Hf3Co2Si3 (Cmcm, No. 63), Ti_Hf defect (15-fold site), Ti doping level: 16.7% / r²SCAN+rVV10 / density of states within about 0.4 eV of the Fermi level 0.684 states/eV per atom
Si4C3Ge (P-43m, No. 215) / PBE (remark: doubtful) / density of states within about 0.4 eV of the Fermi level 0.126 states/eV per atom